Simulation summary

According to HSE, $\mathrm{Ru_{i}}$ in AlSb has a r$_{min}$(Ru–Al), charge state q = +1 of 2.62 angstrom, a r$_{min}$(Ru–Al), charge state q = 0 of 2.61 angstrom and a r$_{min}$(Ru–Al), charge state q = -2 of 2.39 angstrom.